{"formula": "the gas-phase reaction Hf(NCO)(NMe2)3 → Hf(NMe2)3 + NCO", "xc": "a collision-limit estimate on r2SCAN-D4//PBE0-D3(BJ)", "remark": "not checked against measurements", "log10(k∞,max/s⁻¹) at 200 °C": -40.2, "log10(k∞,max/s⁻¹) at 300 °C": -29.9, "log10(k∞,max/s⁻¹) at 400 °C": -22.7}
{"formula": "gas-phase reaction SnH3(NHMe) → SnH3 + NHMe", "xc": "a collision-limit estimate on ωB97M(2)//PBE0-D3(BJ)", "remark": "not checked against measurements", "log10(k∞,max/s⁻¹) at 200 °C": -13.1, "log10(k∞,max/s⁻¹) at 300 °C": -7.7, "log10(k∞,max/s⁻¹) at 400 °C": -3.9}
{"formula": "gas-phase reaction InH2(OMe) → InH2 + OMe", "xc": "a collision-limit estimate on CCSD(T)//PBE0-D3(BJ)", "remark": "not checked against measurements", "log10(k∞,max/s⁻¹) at 200 °C": -19.0, "log10(k∞,max/s⁻¹) at 300 °C": -12.6, "log10(k∞,max/s⁻¹) at 400 °C": -8.1}
{"formula": "the gas-phase reaction VEt4 → VEt3 + Et", "xc": "a collision-limit estimate on ωB97M(2)//PBE0-D3(BJ)", "remark": "not checked against measurements", "log10(k∞,max/s⁻¹) at 200 °C": -2.6, "log10(k∞,max/s⁻¹) at 300 °C": 1.3, "log10(k∞,max/s⁻¹) at 400 °C": 4.1}
{"formula": "gas-phase reaction GaBr3(NH2Me) → GaBr3 + MeNH2", "xc": "a collision-limit estimate on ωB97M(2)//PBE0-D3(BJ)", "remark": "not checked against measurements", "log10(k∞,max/s⁻¹) at 200 °C": 2.4, "log10(k∞,max/s⁻¹) at 300 °C": 5.2, "log10(k∞,max/s⁻¹) at 400 °C": 7.1}
{"formula": "gas-phase reaction [SnF2]2 → 2 SnF2", "xc": "a collision-limit estimate on ωB97M-V//PBE0-D3(BJ)", "remark": "not checked against measurements", "log10(k∞,max/s⁻¹) at 200 °C": 0.6, "log10(k∞,max/s⁻¹) at 300 °C": 3.7, "log10(k∞,max/s⁻¹) at 400 °C": 5.8}
{"formula": "the gas-phase reaction NbF4(NiPr2) → NbF4 + NiPr2", "xc": "a collision-limit estimate on CCSD(T)//PBE0-D3(BJ)", "remark": "not checked against measurements", "log10(k∞,max/s⁻¹) at 200 °C": -14.7, "log10(k∞,max/s⁻¹) at 300 °C": -8.6, "log10(k∞,max/s⁻¹) at 400 °C": -4.3}
{"formula": "gas-phase reaction B(CF3)3 → B(CF3)2 + CF3", "xc": "a collision-limit estimate on PBE0-D3(BJ)", "remark": "not checked against measurements", "log10(k∞,max/s⁻¹) at 200 °C": -23.9, "log10(k∞,max/s⁻¹) at 300 °C": -16.3, "log10(k∞,max/s⁻¹) at 400 °C": -10.9}
{"formula": "the gas-phase reaction MoCl5(NHMe) → MoCl5 + NHMe", "xc": "a collision-limit estimate on r2SCAN-D4//PBE0-D3(BJ)", "remark": "not checked against measurements", "log10(k∞,max/s⁻¹) at 200 °C": 1.5, "log10(k∞,max/s⁻¹) at 300 °C": 4.5, "log10(k∞,max/s⁻¹) at 400 °C": 6.6}
{"formula": "gas-phase reaction AsCl2(NHtBu) → AsCl2 + NHtBu", "xc": "a collision-limit estimate on ωB97M(2)//PBE0-D3(BJ)", "remark": "not checked against measurements", "log10(k∞,max/s⁻¹) at 200 °C": -11.5, "log10(k∞,max/s⁻¹) at 300 °C": -6.0, "log10(k∞,max/s⁻¹) at 400 °C": -2.1}
{"formula": "gas-phase reaction Cr(PF3)6 → Cr(PF3)5 + PF3", "xc": "a collision-limit estimate on ωB97M(2)//PBE0-D3(BJ)", "remark": "not checked against measurements", "log10(k∞,max/s⁻¹) at 200 °C": -3.3, "log10(k∞,max/s⁻¹) at 300 °C": 1.0, "log10(k∞,max/s⁻¹) at 400 °C": 4.1}
{"formula": "gas-phase reaction HfEtCl3 → HfCl3 + Et", "xc": "a collision-limit estimate on PBE0-D3(BJ)", "remark": "not checked against measurements", "log10(k∞,max/s⁻¹) at 200 °C": -13.4, "log10(k∞,max/s⁻¹) at 300 °C": -7.8, "log10(k∞,max/s⁻¹) at 400 °C": -3.8}
{"formula": "gas-phase reaction Bi(NHtBu)3 → Bi(NHtBu)2 + NHtBu", "xc": "a collision-limit estimate on ωB97M(2)//PBE0-D3(BJ)", "remark": "not checked against measurements", "log10(k∞,max/s⁻¹) at 200 °C": -4.5, "log10(k∞,max/s⁻¹) at 300 °C": 0.0, "log10(k∞,max/s⁻¹) at 400 °C": 3.1}
{"formula": "gas-phase reaction Ga(OAc)3 → Ga(OAc)2 + OAc", "xc": "a collision-limit estimate on PBE0-D3(BJ)", "remark": "not checked against measurements", "log10(k∞,max/s⁻¹) at 200 °C": -26.5, "log10(k∞,max/s⁻¹) at 300 °C": -18.3, "log10(k∞,max/s⁻¹) at 400 °C": -12.6}
{"formula": "gas-phase reaction ZrI3 → ZrI2 + I", "xc": "a collision-limit estimate on r2SCAN-D4//PBE0-D3(BJ)", "remark": "not checked against measurements; a ground state's spin is unsure", "log10(k∞,max/s⁻¹) at 200 °C": -22.7, "log10(k∞,max/s⁻¹) at 300 °C": -15.8, "log10(k∞,max/s⁻¹) at 400 °C": -10.9}
{"formula": "gas-phase reaction BH2(OMe) → BH(OMe) + H", "xc": "a collision-limit estimate on PBE0-D3(BJ)", "remark": "not checked against measurements", "log10(k∞,max/s⁻¹) at 200 °C": -29.3, "log10(k∞,max/s⁻¹) at 300 °C": -21.2, "log10(k∞,max/s⁻¹) at 400 °C": -15.5}
{"formula": "gas-phase reaction Zn(dmae)2 → Zn(dmae) + dmae", "case": "dmae: 2-dimethylaminoethoxo", "xc": "a collision-limit estimate on CCSD(T)//PBE0-D3(BJ)", "remark": "not checked against measurements", "log10(k∞,max/s⁻¹) at 200 °C": -27.4, "log10(k∞,max/s⁻¹) at 300 °C": -18.8, "log10(k∞,max/s⁻¹) at 400 °C": -12.8}
{"formula": "gas-phase reaction TiCl(OiPr)3 → TiCl(OiPr)2 + OiPr", "xc": "a collision-limit estimate on CCSD(T)//PBE0-D3(BJ)", "remark": "not checked against measurements", "log10(k∞,max/s⁻¹) at 200 °C": -26.1, "log10(k∞,max/s⁻¹) at 300 °C": -18.0, "log10(k∞,max/s⁻¹) at 400 °C": -12.3}
{"formula": "gas-phase reaction CrBr4 → CrBr3 + Br", "xc": "a collision-limit estimate on PBE0-D3(BJ)", "remark": "not checked against measurements", "log10(k∞,max/s⁻¹) at 200 °C": -2.1, "log10(k∞,max/s⁻¹) at 300 °C": 1.3, "log10(k∞,max/s⁻¹) at 400 °C": 3.7}
{"formula": "gas-phase reaction Ba(NEt2)2 → Ba(NEt2) + NEt2", "xc": "a collision-limit estimate on CCSD(T)//PBE0-D3(BJ)", "remark": "not checked against measurements", "log10(k∞,max/s⁻¹) at 200 °C": -9.6, "log10(k∞,max/s⁻¹) at 300 °C": -4.5, "log10(k∞,max/s⁻¹) at 400 °C": -0.9}
{"formula": "gas-phase reaction B(CF3)Cl2 → BCl2 + CF3", "xc": "a collision-limit estimate on r2SCAN-D4//PBE0-D3(BJ)", "remark": "not checked against measurements", "log10(k∞,max/s⁻¹) at 200 °C": -23.5, "log10(k∞,max/s⁻¹) at 300 °C": -16.1, "log10(k∞,max/s⁻¹) at 400 °C": -11.0}
{"formula": "gas-phase reaction Ni(CO)3(PEt3) → Ni(CO)2(PEt3) + CO", "xc": "a collision-limit estimate on CCSD(T)//PBE0-D3(BJ)", "remark": "not checked against measurements; the program warned about an electronic state", "log10(k∞,max/s⁻¹) at 200 °C": 3.9, "log10(k∞,max/s⁻¹) at 300 °C": 6.5, "log10(k∞,max/s⁻¹) at 400 °C": 8.4}
{"formula": "gas-phase reaction AlCl(NMe2)2 → Al(NMe2)2 + Cl", "xc": "a collision-limit estimate on ωB97M-V//PBE0-D3(BJ)", "remark": "not checked against measurements", "log10(k∞,max/s⁻¹) at 200 °C": -40.5, "log10(k∞,max/s⁻¹) at 300 °C": -30.5, "log10(k∞,max/s⁻¹) at 400 °C": -23.4}
{"formula": "gas-phase reaction Ge(NMe2) → Ge + NMe2", "xc": "a collision-limit estimate on CCSD(T)//PBE0-D3(BJ)", "remark": "not checked against measurements", "log10(k∞,max/s⁻¹) at 200 °C": -17.4, "log10(k∞,max/s⁻¹) at 300 °C": -11.5, "log10(k∞,max/s⁻¹) at 400 °C": -7.3}
{"formula": "the gas-phase reaction GaH2(SH) → GaH2 + SH", "xc": "a collision-limit estimate on r2SCAN-D4//PBE0-D3(BJ)", "remark": "not checked against measurements", "log10(k∞,max/s⁻¹) at 200 °C": -22.8, "log10(k∞,max/s⁻¹) at 300 °C": -15.8, "log10(k∞,max/s⁻¹) at 400 °C": -10.9}
{"formula": "gas-phase reaction Zr(SiCl3)(NMe2)3 → Zr(NMe2)3 + SiCl3", "xc": "a collision-limit estimate on CCSD(T)//PBE0-D3(BJ)", "remark": "not checked against measurements", "log10(k∞,max/s⁻¹) at 200 °C": -16.5, "log10(k∞,max/s⁻¹) at 300 °C": -10.1, "log10(k∞,max/s⁻¹) at 400 °C": -5.6}
{"formula": "gas-phase reaction Ca(Me-amd)2 → Ca(Me-amd) + Me-amd", "case": "Me-amd: N,N'-dimethylacetamidinato", "xc": "a collision-limit estimate on PBE0-D3(BJ)", "remark": "not checked against measurements", "log10(k∞,max/s⁻¹) at 200 °C": -24.5, "log10(k∞,max/s⁻¹) at 300 °C": -16.7, "log10(k∞,max/s⁻¹) at 400 °C": -11.2}
{"formula": "the gas-phase reaction SnEt4 → SnEt3 + Et", "xc": "a collision-limit estimate on PBE0-D3(BJ)", "remark": "not checked against measurements", "log10(k∞,max/s⁻¹) at 200 °C": -8.3, "log10(k∞,max/s⁻¹) at 300 °C": -3.3, "log10(k∞,max/s⁻¹) at 400 °C": 0.2}
{"formula": "the gas-phase reaction HfCl3(NMe2) → HfCl2(NMe2) + Cl", "xc": "a collision-limit estimate on ωB97M-V//PBE0-D3(BJ)", "remark": "not checked against measurements", "log10(k∞,max/s⁻¹) at 200 °C": -40.0, "log10(k∞,max/s⁻¹) at 300 °C": -30.1, "log10(k∞,max/s⁻¹) at 400 °C": -23.1}
{"formula": "gas-phase reaction ReI(CO)5 → ReI(CO)4 + CO", "xc": "a collision-limit estimate on PBE0-D3(BJ)", "remark": "not checked against measurements", "log10(k∞,max/s⁻¹) at 200 °C": 2.8, "log10(k∞,max/s⁻¹) at 300 °C": 5.5, "log10(k∞,max/s⁻¹) at 400 °C": 7.4}
{"formula": "gas-phase reaction AsH2(OH) → AsH2 + OH", "xc": "a collision-limit estimate on r2SCAN-D4//PBE0-D3(BJ)", "remark": "not checked against measurements", "log10(k∞,max/s⁻¹) at 200 °C": -16.5, "log10(k∞,max/s⁻¹) at 300 °C": -10.5, "log10(k∞,max/s⁻¹) at 400 °C": -6.4}
{"formula": "the gas-phase reaction GaBr3(NHMe2) → GaBr3 + HNMe2", "xc": "a collision-limit estimate on PBE0-D3(BJ)", "remark": "not checked against measurements", "log10(k∞,max/s⁻¹) at 200 °C": 2.5, "log10(k∞,max/s⁻¹) at 300 °C": 5.3, "log10(k∞,max/s⁻¹) at 400 °C": 7.3}